Calculated properties

Task: estimate the RPBE//r2SCAN+rVV10 result for the reaction MoO2Cl2 → MoO2Cl* + Cl* (dissociative adsorption) on bare Pd(111) surface (lateral cell area of 1.05 nm²) (remark: r2SCAN+rVV10 missed its lab check on barriers; a barrierless path may exist; its electronic state is in doubt).
Answer: activation barrier from the adsorbed state 0.01 eV, transition state energy with respect to the isolated reactants 0.32 eV, reverse barrier 0.34 eV and overall activation energy, largest rise from any state to a later one 0.32 eV

Task: estimate the optB88-vdW//r2SCAN+rVV10 result for the reaction O-H* + Ru(EtCp)2 → O-Ru(EtCp)* + EtCpH (Ru(EtCp)2 = bis(ethylcyclopentadienyl)ruthenium) at a full inhibitor layer of acetic acid (bound by AcOH + OH* → C2H3O2* + H2O; 5.4 per nm²) on amorphous Al2O3 surface bearing 7.2 OH groups per nm² (slab cell with a surface area of 1.11 nm²) (remark: not checked against measurements; crowded by its periodic images; from a constrained structure, not a true saddle; one patch of a glass that a learned potential made; the reference layer relaxed to a lower form; the slab has a lower form).
Answer: Ea from the adsorbed state 6.04 eV

Task: estimate the r2SCAN+rVV10 result for the reaction Et* + H* → C2H6 (ligand's removal by adsorbed hydrogen; following C2H6 → Et* + H*) on bare Mo(110) surface (lateral cell area of 1.12 nm²) (remark: not checked against measurements).
Answer: activation energy barrier (Ea) 1.53 eV and reverse barrier height with respect to the products in their adsorbed state 0.63 eV

Task: estimate the HSE06-D3(BJ)//r2SCAN+rVV10 result for the reaction N-H* + MoO2(acac)2 → N-MoO2(acac)* + Hacac (MoO2(acac)2 = bis(acetylacetonato)dioxomolybdenum) on AlN(0001) with a mixed 3:1 NH2:NH3 termination, one group on every top Al atom (slab cell with a surface area of 1.00 nm²) (remark: r2SCAN+rVV10 missed its lab check on barriers; a higher saddle may lie on the way; an unconfirmed saddle; crowded by its periodic images; the polar slab has an unscreened field).
Answer: Ea from the adsorbed state 1.71 eV

Q: What does HSE06-D3(BJ)//r2SCAN+rVV10 give for the reaction O-H* + SiH2(NHtBu)2 → O-SiH2(NHtBu)* + tBuNH2 (first ligand exchange) on amorphous SiO2 with 4.1 OH per nm² (1.45 nm² cell) (remark: r2SCAN+rVV10 missed its lab check on barriers; one patch of a glass that a learned potential made)?
A: The activation barrier from the adsorbed state is 0.44 eV, the transition state energy with respect to the isolated reactants is -0.93 eV, the reverse barrier height with respect to the products in their adsorbed state is 0.59 eV and the ΔE‡_overall, largest rise from any state to a subsequent one, desorption step included is 0.59 eV.

Q: What does rev-vdW-DF2//r2SCAN+rVV10 give for the etch step *HfF + HF(g) → *HfF-F + H (on 1 O) (HF splitting its H-F bond; once the site has reacted with 1 HF) on pristine amorphous HfO2 surface (A = 1.19 nm² per surface cell) (remark: not checked against measurements; one patch of a glass that a learned potential made)?
A: The intrinsic activation energy (relative to the adsorbed reactant) is 0.40 eV, the TS energy relative to separated reactants is -0.09 eV and the reverse barrier is 0.22 eV.

Q: What does r2SCAN+rVV10 give for the reaction N-H* + SiMe(NMe2)3 → N-SiMe(NMe2)2* + HNMe2 (first ligand exchange) on β-Si3N4(0001) with 6.0 NH2 and 6.0 NH per nm² (1.50 nm² cell) (remark: this method missed its lab check on barriers)?
A: The activation barrier from the adsorbed state is 2.07 eV, the transition state energy with respect to the isolated reactants is 1.40 eV, the reverse barrier height with respect to the products in their adsorbed state is 2.15 eV and the ΔE‡_overall, largest rise from any state to a subsequent one, desorption step included is 2.07 eV.

Q: What does r2SCAN+rVV10 give for the ligand transfer F* + HI → I* + HF, which hands I to a top Zr atom (originally bonded to 6 F) on β-phase ZrF4(100) (A = 1.54 nm² per surface cell) (remark: this method missed its lab check on barriers; a lower path may exist)?
A: The intrinsic activation energy (relative to the adsorbed reactant) is 0.68 eV, the TS energy relative to separated reactants is 0.06 eV, the energy barrier of the back reaction from the adsorbed products is 0.24 eV and the max_(i<j) (Ej − Ei) along the reaction path, including desorption is 0.98 eV.

Q: What does ωB97M-V//r2SCAN+rVV10 with a CCSD(T) cluster correction give for the etch step (*Si)SiH3 + H2O(g) → *SiH + SiH3(OH)(g) (H2O breaking the last Si-Si back bond) on mono-H-terminated Si(111), one H per top-layer Si (A = 1.15 nm² per surface cell) (remark: r2SCAN+rVV10 missed its lab check on barriers)?
A: The intrinsic activation energy (relative to the adsorbed reactant) is 1.62 eV, the TS energy relative to separated reactants is 1.49 eV, the energy barrier of the back reaction from the adsorbed products is 2.19 eV and the max_(i<j) (Ej − Ei) along the reaction path, including desorption is 1.62 eV.

Q: What does r2SCAN+rVV10 give for the reaction O-AlCl2* + H2O → O-AlCl(OH)* + HCl (co-reactant's ligand exchange; following O-H* + AlCl3 → O-AlCl2* + HCl; the grafted Al is bonded to one O and one OH of the surface) on amorphous InGaZnO4 with 6.9 OH groups per square nanometer (lateral cell area of 1.16 nm²) (remark: this method missed its lab check on barriers; a higher saddle may lie on the way; one patch of a glass that a learned potential made; the barrier may be largely the molecule's release from another site)?
A: The activation barrier from the adsorbed state is 0.89 eV, the transition state energy with respect to the isolated reactants is -0.09 eV, the reverse barrier height with respect to the products in their adsorbed state is 0.05 eV and the ΔE‡_overall, largest rise from any state to a subsequent one, desorption step included is 1.38 eV.

Task: estimate the rev-vdW-DF2//r2SCAN+rVV10 result for the reaction PH3 → PH2* + H* (with the H going to the surface's N or O, opening one of the surface's Si-N bonds) on a-Si2N2O with NH2, OH and NH surface densities of 1.7, 3.4 and 3.4 nm⁻² (slab cell with a surface area of 1.18 nm²) (remark: r2SCAN+rVV10 missed its lab check on barriers; its edge-sharing tetrahedra may be unusually reactive; one patch of a glass that a learned potential made; the slab has a lower form).
Answer: Ea from the adsorbed state 1.77 eV and TS energy relative to separated reactants 1.46 eV

Q: What does HSE06-D3(BJ)//r2SCAN+rVV10 give for the etch step (*Ge)(*GeH)(*Si)Si(OH) + H2O(g) → (*Ge)(*GeH)Si(OH)2 + *SiH (H2O breaking the Si-Si back bond) on Si0.5Ge0.5(100)-(2×1), with one H on each dimer atom (at the Si that starts bonded to O at 1.66, Si at 2.36, Ge at 2.40 and Ge at 2.47 Å, whose 2.36 Å bond breaks, 1.22 nm² cell) (remark: r2SCAN+rVV10 missed its lab check on barriers; one random arrangement of the alloy)?
A: The energy barrier from the adsorbed reactants to the transition state is 1.61 eV, the barrier height relative to the separated reactants is 1.12 eV and the reverse barrier is 1.46 eV.

Task: estimate the optB88-vdW//r2SCAN+rVV10 result for the reaction PhSH → S* + C6H5* + H* (in which further bonds part too; PhSH = benzenethiol) on bare W(110) surface (slab cell with a surface area of 1.13 nm²) (remark: r2SCAN+rVV10 missed its lab check on barriers; a lower path may exist).
Answer: Ea from the adsorbed state 0.33 eV and TS energy relative to separated reactants -2.60 eV

Task: estimate the HSE06-D3(BJ)//r2SCAN+rVV10 result for the reaction H* + H* → H2(g) (recombinative desorption; both atoms leave one Ge atom) with both atoms from the first of two neighbouring top atoms that aren't dimerised (GeH-H and GeH-H) on H-covered Ge(001)-2×1, strained by +1.5% in its plane (2.64 nm² cell) (remark: r2SCAN+rVV10 missed its lab check on barriers).
Answer: activation energy barrier (Ea) 1.73 eV and reverse barrier height with respect to the products in their adsorbed state 0.76 eV

Task: estimate the HSE06-D3(BJ)//r2SCAN+rVV10 result for the reaction As (second layer) + Si (top layer) → As (top layer) + Si (second layer) (direct exchange between the top two layers; the two bonded atoms swap places directly, with no adatom or vacancy to help) on clean strained Si(001)-(2×1), ε∥ = +1.5% (lateral cell area of 2.44 nm²) (remark: not checked against measurements; a bare dimer is flat rather than buckled in some state; its electronic state is in doubt; on this stretched face a flat dimer may be lower).
Answer: activation energy barrier (Ea) 1.23 eV and reverse barrier 2.05 eV

Task: estimate the RPBE//r2SCAN+rVV10 result for the reaction CH3(g) + H* → CH4(g) (abstraction by a radical) at a surface C atom on H-covered 4H-SiC(000-1) (0.98 nm² cell) (remark: r2SCAN+rVV10 missed its lab check on barriers).
Answer: activation barrier from the adsorbed state 0.34 eV, transition state energy with respect to the isolated reactants 0.38 eV, reverse barrier height with respect to the products in their adsorbed state 0.75 eV and ΔE‡_overall, largest rise from any state to a subsequent one, desorption step included 0.38 eV